DFT results

Within HISS+SOC, Li5Ni intermetallic in P-62m is found to have a density of states within about 0.2 eV of the Fermi level of 0.305 states/eV per atom.